Calculated properties

zinc-blende InP (F-43m), Si on In's site next to a vacancy of P, in its lowest form at each charge | DD-r²SCAN (remark: the pair may not be bound) | (+1/+2) CTL above the VBM 0.54 eV | pressure derivative of the (+2/+1) level position above the valence-band maximum -117 meV/GPa | d(E_C − E_T)/dp, +2/+1 level 205 meV/GPa
hafnon (HfSiO4), N at the O position next to N at the O position, charge -1, spin 1/2, about C1 symmetry, nucleus: O with 1 Si at 1.63 Å and 2 Hf at 2.12 to 2.25 Å, 2.81 Å from the atom with the most spin | hybrid DFT (HSE06) (remark: this charge is never the stable one; the sign means little, as η is near 1) | ¹⁷O quadrupole coupling constant -2.73 MHz | η_EFG 1
a free-standing (010) film of 6 cation layers cut from polar orthorhombic (Pmn21) HfO2, indexed on a 3.4 × 5.1 × 3.8 Å cell, with 1 H2O taken up on each face per 26 Å² cell | r²SCAN+rVV10 (remark: not checked against measurements) | average metal–oxygen bond distance for surface O bonded to 2 cations 2.00 Å | average Bader charge of 2-fold coordinated surface O -1.26 e | average metal–oxygen bond distance for surface O bonded to 4 cations 2.21 Å | average Bader charge of 4-fold coordinated surface O -1.34 e | average bond length d_avg between surface OH and its 2 coordinating cations 2.17 Å | average net charge from Bader analysis of surface OH attached to 2 metal centers -0.68 e
O out-diffusion at the Co/Si-terminated CoSi2(110) surface, 1.2 at./nm² of O, subsurface-to-surface migration between the most stable sites, starting depth up to 2.15 Å | RPBE on rescaled rev-vdW-DF2 geometries (remark: not checked against measurements; a lower route may have been missed) | ZPE-uncorrected overall barrier 0.69 eV
a-SiO2 with a free-OH surface coverage of 1.4 groups/nm², etch step (*O)SiF3 + H2O(g) → *OH + SiF3(OH)(g) (H2O breaking the last Si-O back bond; once the site has reacted with 2 HF), reacting Si initially has nearest neighbors F at 1.56, 1.57 and 1.58 Å and O at 1.59 Å and loses its bond to the one at 1.59 Å, 1.45 nm² cell | transition-state theory on HSE06-D3(BJ)//r²SCAN+rVV10 with a ωB97M-V cluster correction (remark: r2SCAN+rVV10 missed its lab check on barriers; a higher saddle may lie on the way; one patch of a glass that a learned potential made; one site of one small amorphous model; the surface is metastable, as it has a lower form) | log10 of the reaction rate per free site in s⁻¹ from the gas phase at 1 Torr and 25 °C -7.4 | log10 of the reaction rate per free site in s⁻¹ from the gas phase at 1 Torr and 250 °C -3.6 | log10 of the reaction rate per free site in s⁻¹ from the gas phase at 1 Torr and 600 °C -1.5 | decadic logarithm of the barrier-crossing rate constant in s⁻¹ from the adsorbed state at 25 °C -4.2 | decadic logarithm of the barrier-crossing rate constant in s⁻¹ from the adsorbed state at 250 °C 3.1 | decadic logarithm of the barrier-crossing rate constant in s⁻¹ from the adsorbed state at 600 °C 7.0
rutile TiO2 with 3 Ta for Ti and 1 Li for Ti in 16 formula units, lowest arrangement found, stress-free, space group Cm | r²SCAN+rVV10 (remark: not checked against measurements; the rutile cell can't hold a distortion that may lower it) | maximum oxygen offset with respect to its site in the ideal structure 0.12 Å
bare (10-10) surface of GaN, ordered monolayer of the phosphonic acid C8H19O3P (R-PO(OH)2 → RPO3H* + H*, R = octyl, H* on a surface anion), areal density 3.04 nm⁻², 1-molecule supercell | rev-vdW-DF2 (remark: protons moved, so the layer isn't quite the equation's product) | number of tail bonds in the gauche conformation 0 per cell | mean count of surface attachment bonds 2 per molecule | mean d(O_mol–Ga_surf) 1.85 Å
3C-SiC, H in an interstitial position, μ_tot(q = 0) = 1 μB, μ_tot(q = -1) = 0 μB, q = 0 in a metastable atomic configuration | hybrid DFT (HSE06) (remark: one charge is never the lowest (negative U); such barriers missed their lab check, and real ones can be far lower) | classical electron capture barrier at charge 0 from the configuration coordinate diagram 0.32 eV | E_b (Marcus), electron capture, q = 0 0.23 eV | hole capture barrier E_b (classical, CCD, initial charge state q = -1) 0.14 eV | Marcus-theory energy barrier to hole capture, initial charge -1 0.14 eV
wurtzite ZnO, Na at the Zn position next to Cu at the Zn position, charge-state-specific ground-state geometry | hybrid DFT (HSE06) (remark: not checked against measurements) | lowest eigenvalue of the elastic dipole tensor in charge state 0 (positive for lattice expansion) 3.3 eV | middle principal value of the elastic dipole tensor P_ij at q = 0 (positive = expands the crystal) 3.4 eV | maximum eigenvalue of the elastic dipole tensor P_ij for q = 0 (positive = expansive) 5.6 eV
BN (F-43m, No. 216), B vacancy, total spin moment of 1 μB in the -2 charge state and 0 μB in the -3 charge state | hybrid DFT (HSE06) (remark: the carrier changes its orbital on the way; such barriers missed their lab check, and real ones can be far lower) | classical electron capture barrier at charge -2 from the configuration coordinate diagram 1.11 eV | E_b (Marcus), electron capture, q = -2 1.44 eV
W (Im-3m, No. 229), ordered Au-for-W substitution (1 per 16 W sites), neutral W15Au supercell, space group Pm-3m, uniaxial tension along [100], transverse stresses relaxed | DFT (r2SCAN) | bond length d of the most stretched W–W pair at a tensile strain of 0% 3.214 Å | bond length d of the most stretched W–W pair at a tensile strain of 1% 3.250 Å | bond length d of the most stretched W–W pair at a tensile strain of 2.5% 3.306 Å | bond length d of the most stretched W–W pair at a tensile strain of 5% 3.401 Å | bond length d of the most stretched W–W pair at a tensile strain of 7.5% 3.498 Å | bond length d of the most stretched W–W pair at a tensile strain of 10% 3.598 Å
excess Sn atom in non-crystalline W64B20N16, atom relaxed after insertion at the largest voids, unweighted mean over sites | PBEsol on r²SCAN geometries (remark: the same calculation in r2SCAN missed its lab check; a learned potential made the glass; a lower path may be missing; other atoms move most in some hops; single hops understate the barrier to diffusion) | minimum migration energy for one hop 3.56 eV
reaction Rh(MeCp)(chd)* → Rh(cyclo[CH2CHCHCHCHCH])(MeCp)* + H* on Rh(211) precovered with 7.9 O per nm², 1.78 nm² cell, chd: 1,3-cyclohexadiene | optB88-vdW//rev-vdW-DF2 (remark: the same calculation in rev-vdW-DF2 missed its lab check on clean surfaces' barriers; the surface itself rearranges; the layer rearranges into a higher form than its reference, and a lower one may exist) | apparent activation energy relative to the gas-phase reactant -0.17 eV
β-Ga2O3, Fe at the Ga position next to Ca at the Ga position, charge +1, spin 3/2, on the Ga site with 6 O at a mean 2.00 Å and the Ga site with 6 O at a mean 2.00 Å, about C1 symmetry, nucleus: O with 1 Fe at 1.87 Å and 2 Ga at 1.89 to 1.93 Å, 1.87 Å from the atom with the most spin | hybrid DFT (HSE06) (remark: the ground state is unsure) | isotropic ¹⁷O hyperfine constant A_iso -6.53 MHz | anisotropic ¹⁷O hyperfine coupling constant b (A∥ = a + 2b) -4.36 MHz | ¹⁷O quadrupole coupling constant 7.46 MHz | η_EFG 0.83 | ∫(ρ↑ − ρ↓) dV over the atom's Voronoi cell 0.031 electrons | net s-electron spin within the atom's projector augmented-wave sphere 0.002 electrons
w-AlN, Ti at the Al position next to C at the N position, charge 0, atom: Al with 3 N at 1.90 to 1.91 Å and 1 C at 1.94 Å, 1.9 Å from the defect | r²SCAN ΔSCF (remark: such values missed their lab check, which had only other elements) | Al 2p XPS chemical shift relative to the defect-free host -0.50 eV | initial-state component of the aluminum 2p XPS chemical shift, referenced to the defect-free host -0.32 eV | screening contribution to the Al 2p binding-energy shift with respect to the pristine crystal -0.18 eV
thermal ALD of HfSi from the hafnium precursor Hf(N(CH3)2)4 with SiH4 as second and H2 as third reactant on Si-terminated HfSi(210) (axes b < c < a), doses: 10 Pa for 2 s then 100 Pa for 10 s then 100 Pa for 10 s, with 5 s purges | a mean-field microkinetic model on r²SCAN+rVV10//rev-vdW-DF2 (worse than guessing on published processes) (remark: this model missed its lab check; growth from the precursor alone may be false; the model has no sink for the precursor's carbon, so any that stays limits growth; saturation is unsure, as dense layers rebuild the surface; no growth of HfSi, with solid Si3N4 favoured; that may be false, as this functional puts deposition too far uphill; not yet steady) | net Hf growth per cycle at 300 °C 0.059 atoms/nm² | net Si growth per cycle at 300 °C 0.12 atoms/nm²
gaseous InH2Ph, name: dihydrido(phenyl)indium | binary-encounter-Bethe (BEB) theory on G0W0 levels//ωB97X-D3(BJ) (remark: not checked against measurements) | peak position of the electron-impact ionization cross section 71 eV
metal-insulator-metal stack (amorphous Al2O3, TaN(001) electrodes, O excess of 4.8 atoms/nm²), La on Ta's site (0.8 Å outside the electrode's outer plane; nearest its centre are La at 0.0 Å, O at 2.4 Å and N at 2.5 Å) in a stack | PBEsol on r²SCAN geometries (remark: atoms' shifts narrowly missed their lab check; one small model of the interface; the stack has a lower, rebuilt form; includes a wider rearrangement of the stack; atoms move off their sites) | defect-induced initial-state O 1s CLS of a single atom at 2.4 Å from the centre of the defect -0.72 eV | change in N 1s binding energy on introducing the defect (initial-state model, single-atom value, 3rd highest among 3 kinds of site 2.5 Å from the defect centre) -0.84 eV | defect-induced N 1s core-level binding energy shift (initial-state approximation, single atom at 2.5 Å from the defect centre, 2nd highest in value of 3 groups there) -0.64 eV | defect-induced initial-state N 1s binding-energy shift for one atom 2.5 Å from the defect center (highest value among 3 site types at that distance) -0.52 eV | defect-induced initial-state N 1s CLS of a single atom at 2.6 Å from the centre of the defect -0.48 eV | defect-induced initial-state O 1s CLS of a single atom at 2.6 Å from the centre of the defect -0.23 eV
planar-constrained hexagonal h-Al0.75Sc0.25N doped with Si on 6.25% of cation sites and charge-balanced by 2.08% cation vacancies, pinned to the wurtzite polymorph's (0001) surface mesh, biaxial in-plane strain of +2%, cation disorder from a single Al32Sc12Si3N48 SQS | r²SCAN+rVV10 | effective coordination number around N 3.8 | average bond length of N 1.915 Å
clean Ge(100)-p(2×2) with buckled dimers, Al atom (in C4H10Al; bonded to 2 C, and to Ge of the surface) of reacted AlEt3 (split into C4H10Al (on Ge) and C2H5 (on Ge)), adsorption density 0.78 nm⁻² | r²SCAN ΔSCF on r²SCAN+rVV10 geometries (remark: its lab check passed, but had no case like this; its calibration, in a metal, may not carry over; other products may be lower) | Al 2p3/2 core-level binding energy (CLBE, from the surface's pre-adsorption vacuum level, aligned to one measured peak) 77.81 eV
perovskite SrHfO3 with 1 Zn and 2 Nb both substituting for Hf per 8 formula units, stress-free P-1 cell, most stable atomic arrangement found | r²SCAN+rVV10 (remark: not checked against measurements) | average Hf bond length 2.074 Å | minimum first-shell bond length R_min of Hf 2.045 Å | effective number of nearest neighbors around Hf 6 | maximum hafnium offset with respect to its site in the ideal structure 0.00 Å | maximum oxygen offset with respect to its site in the ideal structure 0.47 Å
OH-terminated α-Al2O3(0001) with 15.3 bridging OH nm⁻², band of the symmetric Ru-C stretch of C bonded to O and Ru (mixed with the symmetric Ru-C stretch of C bonded to three C and Ru; skeletal bend at C bonded to three C and Ru; one mode per cell) at the reacting site after the step Ru(dmbd)(CO)3 → Ru(dmbd)(CO)2* + CO (dmbd = 2,3-dimethylbutadiene), 1.4 nm² per periodic cell | rev-vdW-DF2 (remark: the product may have lower forms) | mean length of the bonds involved in the stretch 1.884 Å
NbP (I41md, No. 109), unsupported 0.66-nm-thick nanosheet with (112) faces, made, 6 atomic planes, asymmetric terminations, Nb-terminated upper surface with an ordered array of 3.4 F adatoms per nm², 300 K, current parallel to [1-10] | PBEsol + non-self-consistent spin-orbit coupling on rescaled r²SCAN geometries (remark: not checked against measurements; functionals differ widely on its moments) | ballistic conductance per unit width for a Fermi level shift of -0.2 eV 1.55 G₀/nm | ballistic conductance per unit width for a Fermi level shift of -0.1 eV 2.12 G₀/nm | ballistic conductance per unit width for a Fermi level shift of +0.1 eV 3.86 G₀/nm | ballistic conductance per unit width for a Fermi level shift of +0.2 eV 3.39 G₀/nm
Si0.5Ge0.5(100)-(2×1) fully H-terminated on the dimers, with 4.9 Cl per nm² on former H sites, recoil ejection of GeCl from the surface, kick along the outward normal to the group GeCl as a whole, which has 2 Ge-Si and 1 Ge-Ge bonds to the surface and whose Ge lies 2.10 Å below the highest atom, 1.22 nm² cell at 0 K, one trajectory after a recoil of 7.221 eV | r²SCAN molecular dynamics | attractive force drawing GeCl back to the surface after 16.19 fs 3.11 eV/Å | attractive force drawing GeCl back to the surface after 31.59 fs 4.00 eV/Å | attractive force drawing GeCl back to the surface after 51.39 fs 2.37 eV/Å | attractive force drawing GeCl back to the surface after 75.59 fs 1.28 eV/Å | attractive force drawing GeCl back to the surface after 104.19 fs 1.06 eV/Å | attractive force drawing GeCl back to the surface after 139.39 fs 0.97 eV/Å